Formula  Symmetry  Case  Theory  Remark  Hole mobility (μ_h) of the cell's absorber [cm²/(V s)]
CdGeN₂ (cadmium germanium nitride)  I4̄2d, #122  light: 520, lifetime: 1, gap: HSE06, bands: semilocal, hole mobility: 8  a device simulation on DFT inputs  with an input set by hand  8.0